DFT results

Within r2SCAN meta-GGA, O diffusion along the Σ3(111)[1-10] symmetric tilt GB in fcc Ir (remark: this method missed its lab check) is found to have a substitutional oxygen energy relative to the most stable oxygen state there of 0.00 eV and an energy of O in the interstitial position above its ground-state configuration there of 0.36 eV.
Within RPBE, O diffusion along the coincidence interface of Ru(0001) with Si-terminated 3C-SiC(111) (matched at 4:3 surface cells, rotated by 30°, SiC strained by 1.4% and 1.4%) (remark: the same calculation in r2SCAN missed its lab check; an idealized interface) is found to have a substitutional oxygen energy relative to the most stable oxygen state there of 0.41 eV and an energy of O in the interstitial position above its ground-state configuration there of 0.00 eV.